At the r²SCAN+rVV10 with HSE06 band edges level, an oxygen interstitial defect in BiSbTe$_{3}$ in P2/m (ordered alloy, elemental reference states for all atomic chemical potentials) (remark: an unsure finite-size correction; a lower state may be missing; not checked against measurements) shows a defect formation energy with E$_{F}$ halfway between the VBM and CBM of -0.79 eV and a favored charge state for the Fermi level at the gap center of -2 e.
At the DFT-HSE06 level, a potassium-for-aluminum substitution in YAG (yttrium aluminum garnet) in Ia$\bar{3}$d (Wyckoff 16a site with 6 O neighbours, mean distance 1.92 Å, chemical potentials set to the elemental phases) (remark: a lower state may be missing; not checked against measurements) shows a defect formation energy with E$_{F}$ halfway between the VBM and CBM of 8.42 eV, a favored charge state for the Fermi level at the gap center of -2 e, a defect formation energy at the valence band maximum (q = -1) of 13.12 eV and a defect formation energy at the valence band maximum (q = -2) of 14.71 eV.
At the rev-vdW-DF2 with HSE06 band edges level, Br on Sb's site in Al4Sb3As in P-43m (an ordered alloy, with the pure elements as reservoirs) (remark: not checked against measurements) shows a defect formation energy with E$_{F}$ halfway between the VBM and CBM of 0.69 eV and a favored charge state for the Fermi level at the gap center of 2 e.
According to DFT-HSE06, a gadolinium-for-aluminum substitution in luzonite-type Ga$_{3}$AlAs$_{4}$ (ordered alloy, elemental reference states for all atomic chemical potentials) (remark: the guest's 4f shell is frozen; not checked against measurements) has a defect formation energy with E$_{F}$ halfway between the VBM and CBM of 0.18 eV, a favored charge state for the Fermi level at the gap center of 0.00 e and a defect formation energy at the valence band maximum (q = 0) of 0.18 eV.
According to rev-vdW-DF2 with HSE06 band edges, P on Ta's site in ferroelectric LiTaO3 in R3c (with the pure elements as reservoirs) (remark: not checked against measurements) has a defect formation energy with E$_{F}$ halfway between the VBM and CBM of 4.92 eV and a favored charge state for the Fermi level at the gap center of 0.00 e.
At the rev-vdW-DF2 with HSE06 band edges level, Sr on Si's site in Si2CN4 in Aea2 (with the pure elements as reservoirs) (remark: not converged with the cell's size; not checked against measurements) shows a defect formation energy with E$_{F}$ halfway between the VBM and CBM of 1.75 eV and a favored charge state for the Fermi level at the gap center of -2 e.
At the DFT-HSE06 level, a silver-for-hafnium substitution in t-hafnium dioxide (chemical potentials referenced to the elemental phases) (remark: a hybrid suits this metal reservoir poorly; not checked against measurements) shows a defect formation energy with E$_{F}$ halfway between the VBM and CBM of 9.81 eV, a favored charge state for the Fermi level at the gap center of -3 e, a defect formation energy at the valence band maximum (q = +1) of 11.73 eV, a defect formation energy at the valence band maximum (q = -2) of 16.96 eV, a defect formation energy at the valence band maximum (q = -3) of 19.31 eV and a defect formation energy at the valence band maximum (q = -4) of 25.14 eV.
According to DFT-HSE06, an erbium-for-aluminum substitution in rhombohedral lanthanum aluminum oxide in R$\bar{3}$c (chemical potentials referenced to the elemental phases) (remark: the guest's 4f shell is frozen; not checked against measurements) has a defect formation energy with E$_{F}$ halfway between the VBM and CBM of 1.73 eV, a favored charge state for the Fermi level at the gap center of 0.00 e, a defect formation energy at the valence band maximum (q = +1) of 1.41 eV and a defect formation energy at the valence band maximum (q = 0) of 1.73 eV.
At the rev-vdW-DF2 with HSE06 band edges level, an arsenic-for-selenium substitution in MgZn$_{3}$Se$_{4}$ in P$\bar{4}$3m (ordered alloy, elemental reference states for all atomic chemical potentials) (remark: not checked against measurements) shows a defect formation energy with E$_{F}$ halfway between the VBM and CBM of 1.93 eV and a favored charge state for the Fermi level at the gap center of -1 e.
According to rev-vdW-DF2 with HSE06 band edges, Cu on Mg's site in Mg3CdTe4 in P-43m (an ordered alloy, with the pure elements as reservoirs) (remark: not checked against measurements) has a defect formation energy with E$_{F}$ halfway between the VBM and CBM of 2.11 eV and a favored charge state for the Fermi level at the gap center of -1 e.
At the r²SCAN with HSE06 band edges level, a tantalum-for-indium substitution in InAl$_{3}$P$_{4}$ in P$\bar{4}$3m (ordered alloy, elemental reference states for all atomic chemical potentials) (remark: not checked against measurements) shows a defect formation energy with E$_{F}$ halfway between the VBM and CBM of 1.70 eV and a favored charge state for the Fermi level at the gap center of 1 e.
At the rev-vdW-DF2 with HSE06 band edges level, a copper interstitial defect in rhombohedral bismuth triselenide in R$\bar{3}$m (chemical potentials referenced to the elemental phases) (remark: a lower state may be missing; not checked against measurements) shows a defect formation energy with E$_{F}$ halfway between the VBM and CBM of 0.21 eV and a favored charge state for the Fermi level at the gap center of 1 e.
According to rev-vdW-DF2 with HSE06 band edges, a nickel-for-aluminum substitution in CuAu-ordered GaAlAs$_{2}$ (ordered alloy, elemental reference states for all atomic chemical potentials) (remark: not checked against measurements) has a defect formation energy with E$_{F}$ halfway between the VBM and CBM of 1.94 eV and a favored charge state for the Fermi level at the gap center of -1 e.
At the DFT-HSE06 level, a vanadium-for-silicon substitution in zincblende GeSi in F$\bar{4}$3m (chemical potentials referenced to the elemental phases) (remark: a hybrid suits this metal reservoir poorly; not checked against measurements) shows a defect formation energy with E$_{F}$ halfway between the VBM and CBM of 1.41 eV, a favored charge state for the Fermi level at the gap center of -1 e and a defect formation energy at the valence band maximum (q = -1) of 1.96 eV.
At the DFT-HSE06 level, Re on Cd's site in zinc-blende CdS in F-43m (with the pure elements as reservoirs) (remark: a hybrid suits this metal reservoir poorly; not checked against measurements) shows a defect formation energy with E$_{F}$ halfway between the VBM and CBM of 3.09 eV, a favored charge state for the Fermi level at the gap center of 1 e, a defect formation energy at the valence band maximum (q = +3) of 0.50 eV, a defect formation energy at the valence band maximum (q = +2) of 1.02 eV, a defect formation energy at the valence band maximum (q = +1) of 2.03 eV and a defect formation energy at the valence band maximum (q = 0) of 4.01 eV.
According to DFT-HSE06, Rh on Ge's site in α-quartz GeO2 in P3121 (with the pure elements as reservoirs) (remark: a hybrid suits this metal reservoir poorly; not checked against measurements) has a defect formation energy with E$_{F}$ halfway between the VBM and CBM of 5.77 eV, a favored charge state for the Fermi level at the gap center of 0.00 e, a defect formation energy at the valence band maximum (q = +2) of 2.78 eV, a defect formation energy at the valence band maximum (q = +1) of 3.47 eV, a defect formation energy at the valence band maximum (q = 0) of 5.77 eV and a defect formation energy at the valence band maximum (q = -1) of 9.42 eV.
At the r²SCAN with HSE06 band edges level, a lead-for-barium substitution in rhombohedral barium titanium oxide in R3m (chemical potentials referenced to the elemental phases) (remark: not checked against measurements) shows a defect formation energy with E$_{F}$ halfway between the VBM and CBM of 4.41 eV and a favored charge state for the Fermi level at the gap center of 0.00 e.
According to rev-vdW-DF2 with HSE06 band edges, interstitial Au in 2H-MoSe2 in P63/mmc (with the pure elements as reservoirs) (remark: a lower state may be missing; not checked against measurements) has a defect formation energy with E$_{F}$ halfway between the VBM and CBM of 2.58 eV and a favored charge state for the Fermi level at the gap center of 1 e.
According to r²SCAN with HSE06 band edges, a selenium-for-oxygen substitution in cubic strontium titanium oxide in Pm$\bar{3}$m (chemical potentials referenced to the elemental phases) (remark: not checked against measurements) has a defect formation energy with E$_{F}$ halfway between the VBM and CBM of 6.06 eV and a favored charge state for the Fermi level at the gap center of 0.00 e.
According to DFT-HSE06, Cd on Ga's site in zinc-blende GaSb in F-43m (with the pure elements as reservoirs) (remark: an unsure finite-size correction; not checked against measurements) has a defect formation energy with E$_{F}$ halfway between the VBM and CBM of 0.56 eV, a favored charge state for the Fermi level at the gap center of -1 e, a defect formation energy at the valence band maximum (q = 0) of 0.89 eV and a defect formation energy at the valence band maximum (q = -1) of 1.00 eV.
At the rev-vdW-DF2 with HSE06 band edges level, a gold-for-zinc substitution in MgZnO$_{2}$ in Pmc2$_{1}$ (ordered alloy, elemental reference states for all atomic chemical potentials) (remark: not checked against measurements) shows a defect formation energy with E$_{F}$ halfway between the VBM and CBM of 4.94 eV and a favored charge state for the Fermi level at the gap center of 0.00 e.
At the rev-vdW-DF2 with HSE06 band edges level, a platinum-for-cadmium substitution in wurtzite cadmium selenide in P6$_{3}$mc (chemical potentials referenced to the elemental phases) (remark: not checked against measurements) shows a defect formation energy with E$_{F}$ halfway between the VBM and CBM of 2.69 eV and a favored charge state for the Fermi level at the gap center of 0.00 e.
According to DFT-HSE06, a strontium-for-hafnium substitution in HfZrO$_{4}$ (HZO) in P$\bar{1}$ (ordered alloy, elemental reference states for all atomic chemical potentials) (remark: a hybrid suits this metal reservoir poorly; not checked against measurements) has a defect formation energy with E$_{F}$ halfway between the VBM and CBM of 4.94 eV, a favored charge state for the Fermi level at the gap center of -2 e, a defect formation energy at the valence band maximum (q = 0) of 7.85 eV and a defect formation energy at the valence band maximum (q = -2) of 10.39 eV.
According to r²SCAN with HSE06 band edges, a copper interstitial defect in GaAl$_{3}$P$_{4}$ in P$\bar{4}$3m (ordered alloy, elemental reference states for all atomic chemical potentials) (remark: a lower state may be missing; not checked against measurements) has a defect formation energy with E$_{F}$ halfway between the VBM and CBM of 1.12 eV and a favored charge state for the Fermi level at the gap center of 1 e.
According to r²SCAN with HSE06 band edges, an arsenic-for-zinc substitution in Zn$_{4}$SeS$_{3}$ in P$\bar{4}$3m (ordered alloy, elemental reference states for all atomic chemical potentials) (remark: not checked against measurements) has a defect formation energy with E$_{F}$ halfway between the VBM and CBM of 3.35 eV and a favored charge state for the Fermi level at the gap center of 1 e.
According to r²SCAN+rVV10 with HSE06 band edges, Pb on Sb's site in orthorhombic Sb2Se3 in Pnma (on the 4c site with 6 Se neighbours at a mean 2.95 Å, with the pure elements as reservoirs) (remark: not checked against measurements) has a defect formation energy with E$_{F}$ halfway between the VBM and CBM of -0.60 eV and a favored charge state for the Fermi level at the gap center of -1 e.
At the r²SCAN with HSE06 band edges level, a scandium-for-gallium substitution in Ga$_{3}$AlP$_{4}$ in P$\bar{4}$3m (ordered alloy, elemental reference states for all atomic chemical potentials) (remark: not checked against measurements) shows a defect formation energy with E$_{F}$ halfway between the VBM and CBM of -0.57 eV and a favored charge state for the Fermi level at the gap center of 0.00 e.
According to r²SCAN+rVV10 with HSE06 band edges, a hafnium-for-antimony substitution in stibnite (antimony(III) sulfide) (4c Wyckoff site, 5 S neighbors at an average of 2.70 Å, chemical potentials referenced to the elemental phases (Δμ$_{i}$ = 0)) (remark: not checked against measurements) has a defect formation energy with E$_{F}$ halfway between the VBM and CBM of -3.72 eV and a favored charge state for the Fermi level at the gap center of 1 e.
At the DFT-HSE06 level, K on Al's site in Al2SbAs in P-4m2 (an ordered alloy, with the pure elements as reservoirs) (remark: not checked against measurements) shows a defect formation energy with E$_{F}$ halfway between the VBM and CBM of 3.06 eV, a favored charge state for the Fermi level at the gap center of -1 e, a defect formation energy at the valence band maximum (q = +1) of 2.79 eV, a defect formation energy at the valence band maximum (q = 0) of 3.17 eV, a defect formation energy at the valence band maximum (q = -1) of 3.73 eV and a defect formation energy at the valence band maximum (q = -2) of 4.61 eV.
According to DFT-HSE06, interstitial P in ScAl7N8 in Cm (an ordered alloy, with the pure elements as reservoirs) (remark: a lower state may be missing; not checked against measurements) has a defect formation energy with E$_{F}$ halfway between the VBM and CBM of 5.63 eV, a favored charge state for the Fermi level at the gap center of 0.00 e, a defect formation energy at the valence band maximum (q = +3) of -1.52 eV and a defect formation energy at the valence band maximum (q = 0) of 5.63 eV.
According to r²SCAN+rVV10 with HSE06 band edges, a ruthenium-for-lead substitution in rocksalt lead sulphide (chemical potentials referenced to the elemental phases) (remark: not checked against measurements) has a defect formation energy with E$_{F}$ halfway between the VBM and CBM of 2.49 eV and a favored charge state for the Fermi level at the gap center of 1 e.
At the rev-vdW-DF2 with HSE06 band edges level, a tin-for-zinc substitution in zincblende zinc(II) sulfide in F$\bar{4}$3m (chemical potentials referenced to the elemental phases) (remark: not checked against measurements) shows a defect formation energy with E$_{F}$ halfway between the VBM and CBM of 2.37 eV and a favored charge state for the Fermi level at the gap center of 0.00 e.